Calculations on Re substituting for Hf in 1T-HfS2 (P-3m1) (1 in 9) with PET-OMat-S (machine-learned potential) (remark: doubtful: it includes the strain energy of another functional's geometry) yield a substitution energy of 4.7 eV. Calculations on Cd substituting for Al in ZnAl2O4 spinel (Fd-3m) (1 in 16) with DFT-r2SCAN yield a lattice constant a of 8.135 angstrom, an average distance from the impurity site to the 6 nearest atoms of 2.173 angstrom and a relative variation of the volume per atom of 2.082 %. Calculations on Hf3PtCu2Zn3 (P-62m) with GAM (remark: doubtful: it includes the strain energy of another functional's geometry) yield an E_form of -0.2 eV atom⁻¹. With LDA+SOC, we obtain for a (0001)-cut slab of Ca-Y compound CaY3 (approximately 11 Å in thickness, {0001}-oriented with respect to the parent hexagonal axes) a D(E) averaged from about 0.2 eV below to about 0.2 eV above EF of 2.543 states/eV per atom. Calculations on a (110) film of IrCoAl2 (about 10 Å thick) with DFT-PBEsol yield a calculated band gap Eg of 0.0 eV. Calculations on LiCuIn4P2S4 (Pmn2_1) with PET-OMat-S (machine-learned potential) yield a θD from elastic constants of 278.7 K. Calculations on a neutral H_i center in Fe-Ga compound Fe13Ga9 (C2/m) (Fe-rich case, periodic cell with 44 atoms) with r2SCAN+rVV10 (remark: doubtful: it includes the strain energy of another functional's geometry) yield a ΔEf of 0.5 eV. Calculations on a Co_Mn center in scandium manganese rhodium boride Sc2MnRh5B2 (P4/mbm) (1 in every 4 substituted) with DFT-PBEsol (remark: not the ground state) yield a substitution energy of 0.7 eV. With DFT-HSE06, we obtain for a Ge_In center in InAl2NP2 (Imm2) (1 in every 5 substituted) a calculated largest spacing between adjacent energy levels near the Fermi level of 1.286 eV and a calculated energy gap between occupied and unoccupied states of 0.000 eV. Calculations on SrCaBi2O6 (R3) with DFT-r2SCAN (remark: doubtful: this method may have relaxed the cell to another structure than the given one) yield an electron band mass of 0.45 m₀. With DFT-HSE06, we obtain for the (10-10) face of Ba-Ag-Al compound BaAg2Al (P6_3/mmc) (thickness t = 7.9 Å) a work function of 3.1 eV. With DFT-PBEsol, we obtain for a neutral Va_Zn center in Rh-Pt-Zn compound RhPt2Zn (Cmmm) (supercell of 32 atoms) a D(E) averaged from about 0.4 eV below to about 0.4 eV above EF of 0.778 states/eV per atom. Calculations on the (1 1 0) face of CdSiN2 (I-42d) (thickness t = 6.7 Å) with DFT-PBEsol yield an E_surf of 1.9 J/m². With DFT-r2SCAN, we obtain for the (0001) surface of MnIr2Al4 (R-3m) (6.7 Å film) a D(E) averaged from about 0.2 eV below to about 0.2 eV above EF of 0.486 states/eV per atom, a spin polarisation near the Fermi level of -48.94 % and a largest single-site spin moment (m_max) of 3.575 μ_B. With r2SCAN+SOC, we obtain for a neutral Va_Pt center in Sr-Rh-Pt compound Sr6RhPt (P-31c) (supercell of 32 atoms) a D(E) averaged from about 0.4 eV below to about 0.4 eV above EF of 0.636 states/eV per atom. Calculations on In4N2PAs (R3m) with DFT-HSE06 yield a D(E) averaged from about 0.4 eV below to about 0.4 eV above EF of 0.068 states/eV per atom. Calculations on a Pd_Pt center in L12 MnPt3 (1 in every 24 substituted) with DFT-HSE06 yield a D(E) averaged from about 0.4 eV below to about 0.4 eV above EF of 0.494 states/eV per atom, a spin polarisation near the Fermi level of 5.26 %, a net spin magnetic moment per cell of 41.26 μ_B and a largest single-site spin moment (m_max) of 4.351 μ_B. With DFT (LDA), we obtain for a neutral Ge-on-Bi antisite in La6GeBi2Te3 (C2/m) (36-atom cell) a D(E) averaged from about 0.4 eV below to about 0.4 eV above EF of 0.338 states/eV per atom. Calculations on the Sc-Ir-Bi compound ScIrBi (F-43m) with DFT-HSE06 yield a D(E) averaged from about 0.4 eV below to about 0.4 eV above EF of 0.605 states/eV per atom. Calculations on BaIrSbO6 (P312) with PBEsol+SOC yield a largest single-site spin moment (m_max) of 0.808 μ_B and a maximum absolute local orbital moment of 0.172 μ_B. With r2SCAN+rVV10, we obtain for a Zr_Ti center in barium titanium iron oxide Ba2TiFeO6 (Fm-3m) (1 in every 4 substituted) a D(E) averaged from about 0.4 eV below to about 0.4 eV above EF of 0.151 states/eV per atom, a spin polarisation near the Fermi level of 91.60 %, a net spin magnetic moment per cell of 16 μ_B and a largest single-site spin moment (m_max) of 3.711 μ_B. With DFT-PBEsol, we obtain for the palladium carbide Pd3C (R-3c) a cell volume per atom of 13 Å3/atom. With PET-OMAD-S (machine-learned potential), we obtain for an Ag_Mg center in Mg-Zr-Rh compound MgZrRh (P4/nmm) (1 in every 18 substituted) a substitution energy of 0.3 eV. Calculations on a neutral Va_La center (12-fold site) in La-Ni-Ga compound La2Ni3Ga2 (P2_1/m) (supercell of 28 atoms) with HISS yield a D(E) averaged from about 0.4 eV below to about 0.4 eV above EF of 0.430 states/eV per atom. Calculations on ordered Ti4Al2.5Ga0.5 (Immm) with vdW-DF2 (remark: doubtful: it includes the strain energy of another functional's geometry) yield an E_form of -0.3 eV atom⁻¹. With DFT-r2SCAN, we obtain for a neutral Va_Sn center (5-fold site) in Eu-Zn-Sn compound EuZn2Sn2 (P4/nmm) (30-atom supercell, elemental reference states) (remark: doubtful) a ΔEf of 0.9 eV. With OFR2, we obtain for the Ta-Ti-W-Re compound TaTiW4Re8 (Amm2) a D(E) averaged from about 0.4 eV below to about 0.4 eV above EF of 0.769 states/eV per atom. With DFT-HSE06, we obtain for the (1 0 0) face of Mo-Pt compound MoPt2 (Immm) (thickness t = 6.9 Å) a D(E) averaged from about 0.2 eV below to about 0.2 eV above EF of 0.566 states/eV per atom. With r2SCAN+D4, we obtain for a neutral Ar interstitial in NaSrCuF6 (P312) (27-atom cell) a net spin magnetic moment per cell of 6 μ_B and a largest single-site spin moment (m_max) of 1.234 μ_B. Calculations on ordered PbSnTe1.5S0.5 (P4/mmm) with DFT-PBEsol (remark: doubtful: the cell and its end members may not have kept one structure) yield an enthalpy of mixing ΔH_mix from the P4/mmm end members PbSnS2 and PbSnTe2 of 65.83 meV/atom. Calculations on the (0 0 1) face of Sc-Ir-Ga compound ScIrGa2 (P2_1/m) (thickness t = 14.4 Å) with r2SCAN+SOC yield a D(E) averaged from about 0.2 eV below to about 0.2 eV above EF of 0.511 states/eV per atom. Calculations on the (010) surface of Pd5CuGa6 (Cmmm) (13.0 Å film) with PET-OMat-S (machine-learned potential) yield an E_surf of 0.7 J/m².